Computed values

We ran r2SCAN on Co₁₀Mn₈NiPd in No. 139 (+2.4% (001) biaxial strain) and found that its magnetic moment per atom is 1.91 μ_B/atom.
When ReS₃SeW in No. 156 is calculated with optB86b-vdW, the magnetic moment per atom is 0.06 μ_B/atom.
We ran r2SCAN on BaCrF₆ in No. 225 (120° spin-spiral state) and found that its magnetic moment per atom is 0.00 μ_B/atom.
We ran PBEsol+SOC on Br₂CuFeI₂ in No. 5 and found that its magnetic moment per atom is 0.00 μ_B/atom.
We ran PBEsol+SOC on MnCN2 in R-3m and found that its magnetic moment per atom is 0.00 μ_B/atom.
When Co₃Pd in No. 59 is calculated with TASK, the magnetic moment per atom is 1.50 μ_B/atom.
We ran AM05 on Co₃Ge₂Nb in No. 194 and found that its magnetic moment per atom is 0.02 μ_B/atom.
When CrFe₂MnZr₂ in No. 63 is calculated with PBEsol, the magnetic moment per atom is 0.45 μ_B/atom.
When BiMnF6 in R-3 (on the lattice of BiRuF6) is calculated with LDA, the magnetic moment per atom is 0.50 μ_B/atom.
When Ni₃Ta in No. 221 (constrained to the TaRh₃ lattice) is calculated with PBEsol, the magnetic moment per atom is 0.18 μ_B/atom.
When C₂GeSnV₂ in No. 119 is calculated with HISS, the magnetic moment per atom is 0.61 μ_B/atom.
When SrBiFeNbO6 in R3 (-1.5% biaxial strain in the (0001) plane) is calculated with PBEsol+SOC, the magnetic moment per atom is 0.40 μ_B/atom.